Computed values

Crystal & Space group & System & Method & Remark & Result \\
\hline
eta-carbide-type Cu₃Ti₃O & - & - & SG4 & - & density of states within about 0.4 eV of the Fermi energy 0.907 states/eV per atom \\
V3BC & Cmcm & - & DFT (PBEsol) & - & density of states within about 0.4 eV of the Fermi energy 0.447 states/eV per atom; Hill-averaged shear modulus GH 170.6 GPa; VRH-averaged elastic modulus E 423.7 GPa; maximum zone-centre phonon frequency ω_max of the modelled cell 810.8 1/cm; enthalpy of mixing ΔH_mix from the Cmcm end members V₃C₂ and V₃B₂ -148.3 meV per atom; Hill-averaged Poisson ratio 0.242 \\
orthorhombic Ag₃SF₂ & #71 & - & DFT (r2SCAN) & - & density of states within about 0.2 eV of the Fermi energy 0.292 states/eV per atom \\
La2Cu6P3 & P31m & neutral Cu vacancy (10-fold site), 33-atom cell & DFT (r2SCAN) & - & average displacement of first-nearest-neighbor atoms away from the defect site -0.024 angstrom; maximum change in position of a host atom 0.538 angstrom \\
triclinic ordered AgBTe₀.₂₅S₀.₂₅Se₁.₅ & #1 & - & DFT (r2SCAN) & doubtful & harmonic mean of the directional hole effective masses 0.396 m_0 \\
orthorhombic Cu₄Ag₅ & #69 & - & MEAM (force field) & without LO-TO splitting & top zone-centre optical mode 222 1/cm \\
orthorhombic ordered Hf₀.₅Ti₀.₅SiO₄ & #21 & neutral oxygen vacancy (site 2 of 3), 48 atoms per supercell & DSH & - & theoretical max. energy gap near EF 3.601 eV; theoretical E_gap (HOMO-LUMO) 3.601 eV \\
orthorhombic ReCl₂Br₂ & #71 & selenium dopant on a chlorine site, 1-in-12 replacement & r²SCAN+D3(BJ) & - & cell spin magnetic moment 1 Bohr magnetons; maximum atom-resolved spin moment 1.198 Bohr magnetons \\
rhombohedral Cu₃Na₂FrP₂ & #166 & barium dopant on a francium site, 1-in-4 replacement & PET-MAD-S 1.6 (machine-learned potential) & doubtful: it relaxed to a cell whose proportions differ from the given one's by over 8% & energy of substitution -0.6 eV \\
monoclinic GaI₂(100) surface & #5 & slab thickness = 8.2 Å & r²SCAN+rVV10 & - & electron affinity 3.6 eV \\
tetragonal Cu₃Au₅(110) surface & #123 & slab thickness = 6.0 Å & AM05 & doubtful: it includes the strain energy of another functional's geometry & γ_surf 1.6 J m⁻² \\
monoclinic GdS₂ & #14 & - & DFT (r2SCAN) & - & maximum atom-resolved spin moment 6.762 Bohr magnetons \\
monoclinic ordered Cu₂SiSe₂.₅S₀.₅ & #8 & - & MS2 & doubtful: it includes the strain energy of another functional's geometry & ΔEf -0.2 eV per atom \\
rhombohedral Ga₄BAs₃Sb₂ & #160 & - & hybrid DFT (HSE06) & - & CBM effective mass 0.07 m_0 \\
rhombohedral MoZnF₆ & #148 & - & DFT (PBEsol) & - & maximum atom-resolved spin moment 1.234 Bohr magnetons \\
In2Te4S & C2/m & - & r²SCAN+D3(BJ) & - & harmonic mean of the directional hole effective masses 0.312 m_0 \\